Calculated properties

Task: estimate the LAK on r²SCAN geometries result for interstitial H (charge 0; with a neutral H atom or a hole on O) in amorphous InGaZnO₄ generated with a cooling rate of 270 K/ps (remark: not checked against measurements; a learned potential made the glass; such forms are almost never the stable ones; some sites aren't minima in HSE06; most sites ionize in HSE06).
Answer: standard deviation of the whole ESR pattern from In, Ga and H hyperfine splittings (mean over 8 sites) 18.9 mT, standard deviation of the whole ESR pattern from In, Ga and H hyperfine splittings (lowest of 8 sites) 9.7 mT, standard deviation of the whole ESR pattern from In, Ga and H hyperfine splittings (highest of 8 sites) 28.1 mT and scatter (1σ) of the standard deviation of the whole ESR pattern from In, Ga and H hyperfine splittings (over 8 sites) 5.9 mT